With r2SCAN, we obtain for a neutral missing C atom in Hf2SnC MAX phase a vacancy-induced Δμ_tot of 0.00 μB.
With r²SCAN+rVV10, we obtain for a neutral missing Hg atom in orthorhombic ordered Mg0.5Hg0.5Se (Pmn21) a vacancy-induced Δμ_tot of 0.00 μB.
Calculations on a neutral missing Ga atom in CuPt-ordered GaAs0.5P0.5 with r2SCAN yield a vacancy-induced Δμ_tot of 0.74 μB.
Calculations on a neutral missing C atom in orthorhombic HfNb2C2 (Immm) with r2SCAN yield a vacancy-induced Δμ_tot of 0.00 μB.